Formula  Space group  Case  Functional  Remark  Result
an O vacancy near the interface of orthorhombic HfO2(100) on amorphous Al2O3  -  0.8 Å into the orthorhombic HfO2 from interface 1, at a site bonded to 1 Al + 2 Hf  HISS  one site in one model; the same calculation in HSE06 missed its lab check  effective correlation energy U (charge +1) 0.15 eV; effective correlation energy U (charge 0) 0.94 eV; effective correlation energy U (charge -1) 0.07 eV
MoCp2Cl2 adsorbed on Mo(110) precovered with 9.1 NH per nm²  -  slab area 1.75 × 10⁻¹⁴ cm² per cell  rev-vdW-DF2  the layer rearranges into a higher form than its reference, and a lower one may exist; an adsorbed state may be short-lived; the layer has a lower arrangement that the search missed  net Bader charge on the adsorbate -1.00 e; work function change on adsorption 0.19 eV; highest harmonic wavenumber of the adsorbate 3155 cm-1
perovskite (CaTiO<sub>3</sub>)_8 containing 4 Ca-site Na and 4 Ti-site Nb  -  SQS, no configurational averaging, zero stress, space group: P1, pseudocubic axes: a ≤ b ≤ c  LDA  the same calculation in r2SCAN+rVV10 missed its lab check; the perovskite cell's tilts and polarity may come from its cation order; the cell is polar, so this may be a frozen ferroelectric's response  soft-mode frequency along a 84 cm-1; soft-mode frequency along b 66 cm-1; soft-mode frequency along c 110 cm-1; soft-mode share of the ionic permittivity along a 0.14; soft-mode share of the ionic permittivity along b 0.21; soft-mode share of the ionic permittivity along c 0.31
zirconium diboride (ZrB<sub>2</sub>)  P6/mmm  chlorine hopping between interstitial positions  r2SCAN+rVV10 on rescaled r2SCAN geometries  not checked against measurements  migration barrier for diffusion in three dimensions (without zero-point energy) 1.14 eV; migration barrier for diffusion in three dimensions (with zero-point energy from r2SCAN) 1.11 eV
alpha-quartz germanium dioxide  -  vacancy on the germanium sublattice, spin-polarized, total moment 1 μB at charge state -3 and 0 μB at charge state -4  r²SCAN  one charge is never the lowest (negative U); an unsure charge correction; one vibration describes it poorly; such barriers missed their lab check, and real ones can be far lower  classical capture barrier from the configuration-coordinate curves (electron capture at charge -3) 0.06 eV
bare NiAl(110)  -  ordered monolayer of the carboxylic acid C11H5F17O2 (R-COOH → RCOO* + ½ H2, R = 1H,1H,2H,2H-perfluorodecyl)  r2SCAN+rVV10 on rev-vdW-DF2 geometries  not checked against measurements; a small difference, which magnifies errors  reaction energy per added molecule (on going from 2.47 to 2.89 per nm², negative if favourable) -3.0 eV; reaction energy per added molecule (on going from 2.89 to 3.46 per nm², negative if favourable) -2.1 eV
alpha-Al2O3  R-3c  Tc on Al's site, net spin 2 μB at charge +2 and 3 μB at charge +1  DD-r2SCAN  -  transition level above valence band (+2/+1) 1.64 eV; transition level below conduction band (+2/+1) 8.51 eV
amorphous phase of SrTiO<sub>3</sub>  -  reaction Ti-O + HF → Ti-F + H-O of one molecule with one Ti-O bond, single site picked for low TS energy, d(Ti–O) = 1.8 Å, attacked Ti coordination 5 O, leaving O coordination 1 Ti + 3 Sr, angles to the bond at that O = 100°, 100°, 106°  r2SCAN+rVV10  this method missed its lab check on reaction energies; a learned potential made the glass; other bonds change too; the search is unsure in glasses with a metal; the molecule falls apart with no barrier; the attacked bond doesn't fully break  free energy of reaction (each gas at 1 bar, 25 °C) -1.21 eV; free energy of reaction (each gas at 1 bar, 400 °C) -0.64 eV; free energy of reaction (each gas at 1 bar, 900 °C) 0.08 eV
first TS of aqueous HO<sub>2</sub>⁻-mediated Si-Ge bond oxidation in the SiGe model cluster SiH<sub>2</sub>(GeH<sub>3</sub>)-GeH<sub>3</sub>  -  4 further explicit waters, etchant at 1 mol/L, multistep oxidation; at this point: Si-O forms  B3LYP-D4/C-PCM  -  Si-Ge distance (bond to the leaving group) 2.386 Å; magnitude of the imaginary frequency 67 cm-1; Si-O distance (forming bond) 2.311 Å; angle between the forming bond and the bond to the leaving group 84 degrees
SiH<sub>3</sub>Cl on EtCp-covered Ni/Si-terminated NiSi(111) (1.9 EtCp per nm²)  -  slab area 1.54 × 10⁻¹⁴ cm² per cell  optB88-vdW//rev-vdW-DF2  the same calculation in rev-vdW-DF2 missed its lab check on clean surfaces; an adsorbed state may be short-lived  adsorption energy (negative if bound) -0.49 eV
amorphous 2:1:2 indium-gallium-zinc oxide  -  In atom (bonded to 5 O; 3.23 Å from the defect) at interstitial H (charge -1; as a hydroxyl; nearest metals In at 2.6 Å, In at 2.7 Å, Ga at 2.7 Å, In at 2.8 Å and In at 3.0 Å)  HSE06 on r2SCAN geometries  such values missed their lab check, which had only other elements; a learned potential made the glass; it may ionize in a larger cell; metals trap two of the electrons, and in HSE06 such forms are almost never as stable as charge +1; includes a lasting rearrangement of the glass  quadrupole coupling C_Q of ¹¹⁵In -218 MHz
reaction Rh(acac)(cod)* + O* → Rh(CH3C(O)CHC(CH2)O)(cod)* + OH* on Rh(100)  -  acac: acetylacetonate, cod: 1,5-cyclooctadiene  harmonic transition-state theory on rev-vdW-DF2  this method missed its lab check on barriers  log10 of the forward rate constant in s⁻¹ (200 °C, per site at unit coverages) 3.5; log10 of the forward rate constant in s⁻¹ (300 °C, per site at unit coverages) 5.1; log10 of the forward rate constant in s⁻¹ (400 °C, per site at unit coverages) 6.2